Computed values

crystal, symmetry, method, cell volume per atom [A^3/atom]
rhombohedral CeO5ThYb3, R3m, r2SCAN+U, 15.0